Calculations on Mg3HgTe4 (space group P-43m) with r2SCAN+rVV10 yield a formation energy per atom of -0.80 eV per atom.
With r2SCAN, we obtain for W$_{15}$Mo$_{16}$Rh (space group F-43m, no. 216) a formation energy per atom of 0.02 eV per atom.
With r2SCAN, we obtain for miassite (Rh$_{17}$S$_{15}$) a formation energy per atom of -0.55 eV per atom.
Calculations on Ni$_{2}$Zn$_{11}$ (space group I-43m, no. 217) with PBEsol yield a formation energy per atom of -0.17 eV per atom.
With r2SCAN, we obtain for La$_{12}$P$_{4}$HS$_{8}$ (space group Pmm2, no. 25) (no spin) a formation energy per atom of -2.19 eV per atom.
Calculations on tristrontium magnesium disilicate (Sr$_{3}$MgSi$_{2}$O$_{8}$) (space group C2/c, no. 15) with HSE06 yield a formation energy per atom of -3.09 eV per atom. Measurements on Sr3MgSi2O8 (P21/c) find a formation enthalpy of -1058.9 kcal/mol (298 K).
With HSE06, we obtain for Rb$_{2}$ZnGeTe$_{4}$ (space group I-42m, no. 121) a formation energy per atom of -0.70 eV per atom.
Calculations on ScTi2N2 (space group C2/m) with r2SCAN yield a formation energy per atom of -1.69 eV per atom.
With r2SCAN+D4, we obtain for Sb3TeSe2 (space group P-3m1) a formation energy per atom of -0.19 eV per atom.
With r2SCAN, we obtain for Ti32Ge8Si24B (space group Cm) (no spin) a formation energy per atom of -0.72 eV per atom.
With r2SCAN+rVV10, we obtain for LiErTe$_{2}$ (space group P-42$_{1}$m, no. 113) a formation energy per atom of -1.46 eV per atom.
Calculations on Ni$_{3}$Cu$_{7}$ (space group C2/m, no. 12) with r2SCAN+rVV10 yield a formation energy per atom of 0.04 eV per atom.
With r2SCAN, we obtain for RuBe$_{8}$Sn$_{3}$Si$_{4}$P$_{16}$ (space group I-4, no. 82) a formation energy per atom of -0.33 eV per atom.
Calculations on FeCo$_{4}$Al (space group P3m1, no. 156) with r2SCAN yield a formation energy per atom of -0.23 eV per atom.
With r2SCAN+rVV10, we obtain for palladium monotelluride (PdTe) (space group R-3m, no. 166) a formation energy per atom of -0.30 eV per atom. As measured, PdTe (kotulskite, P63/mmc) has a formation enthalpy of -37.7 kJ/mol (298.15 K).
With r2SCAN, we obtain for W$_{5}$Ge$_{3}$ (space group I4/mcm, no. 140) a formation energy per atom of 0.23 eV per atom.
With r2SCAN, we obtain for Ba$_{5}$Ru$_{2}$O$_{10}$ (space group P6$_{3}$/mmc, no. 194) a formation energy per atom of -2.35 eV per atom.
Calculations on CeO8PbV2 (space group #82) with r2SCAN+U yield a formation energy per atom of -2.58 eV per atom.
Calculations on La2BiO5 (space group P21/c) with r2SCAN yield a formation energy per atom of -2.73 eV per atom.
Calculations on Rb$_{2}$MgWO$_{2}$(PO$_{4}$)$_{2}$ (space group P1, no. 1) with r2SCAN yield a formation energy per atom of -2.56 eV per atom.
Calculations on ScAgSn (space group Ima2, no. 46) with r2SCAN+rVV10 yield a formation energy per atom of -0.51 eV per atom.
Calculations on Cu16Ga15MoSe24S8 (space group P1) with r2SCAN yield a formation energy per atom of -0.57 eV per atom.
Calculations on TiSn7O16 (space group Immm) with HSE06 yield a formation energy per atom of -1.86 eV per atom.
With HSE06, we obtain for AgCd$_{2}$InS$_{4}$ (space group Cm, no. 8) a formation energy per atom of -0.64 eV per atom.
Calculations on MnFeAl$_{4}$ (space group Cmmm, no. 65) with r2SCAN yield a formation energy per atom of -0.20 eV per atom.
Calculations on Zr5NbC5 (space group C2/m) with PBEsol yield a formation energy per atom of -0.82 eV per atom.
Calculations on Hf$_{6}$IrN$_{4}$ (space group Cmcm, no. 63) with r2SCAN yield a formation energy per atom of -1.64 eV per atom.
With r2SCAN, we obtain for ThGaGe (space group I4$_{1}$md, no. 109) (no spin) a formation energy per atom of -0.63 eV per atom.
With r2SCAN+rVV10, we obtain for Mg2Cd3S5 (space group I-4m2) a formation energy per atom of -1.13 eV per atom.
With PBEsol, we obtain for Ru$_{5}$Rh (space group Cm, no. 8) a formation energy per atom of 0.00 eV per atom.
Calculations on Lu$_{5}$Si$_{3}$ (space group P6$_{3}$/mcm, no. 193) with r2SCAN yield a formation energy per atom of -0.76 eV per atom.
Calculations on Ba4CaAu2O8 (space group I4/mmm) with r2SCAN yield a formation energy per atom of -2.06 eV per atom.